DFT results

double perovskite Ca2FeReO6 | r2SCAN+U | Fe spin moment magnitude (with SOC): 3.44 μB | Re spin moment magnitude (with SOC): 0.42 μB | total spin mag. moment incl. SO coupling: 3.03 μB per formula unit
USe2Cl2 (C2/m) | r2SCAN+rVV10 | U spin moment magnitude (with SOC): 1.84 μB
FePt5 (Amm2) | DFT-r2SCAN | Fe spin moment magnitude (with SOC): 3.46 μB | Pt spin moment magnitude (with SOC): 0.31 μB | total spin mag. moment incl. SO coupling: 4.86 μB per formula unit
Rb2PuHfTe4 (P2/m) | r2SCAN+rVV10 | Pu spin moment magnitude (with SOC): 4.96 μB | Hf spin moment magnitude (with SOC): 0.33 μB
BaPuO4(OH)·H2O (P-1) | DFT-r2SCAN | Pu spin moment magnitude (with SOC): 0.90 μB
NaBiMnCl6 (P-31c) | r2SCAN+U+rVV10 | Mn spin moment magnitude (with SOC): 4.50 μB
K2BaUF8 (I-4m2) | r2SCAN+U | U spin moment magnitude (with SOC): 1.61 μB | total spin mag. moment incl. SO coupling: 1.90 μB per formula unit
Mg2VSbO6 (R3) | DFT-r2SCAN | V spin moment magnitude (with SOC): 1.51 μB
PbFePuO5 (C2/c) | r2SCAN+U | Fe spin moment magnitude (with SOC): 3.75 μB | Pu spin moment magnitude (with SOC): 2.58 μB
CrRu2Ir (Pnma) | DFT-r2SCAN | Cr spin moment magnitude (with SOC): 2.11 μB
YPuBr6 (C2) | r2SCAN+rVV10 | Pu spin moment magnitude (with SOC): 4.63 μB
CaWF5 (C2/c) | r2SCAN+U | W spin moment magnitude (with SOC): 1.43 μB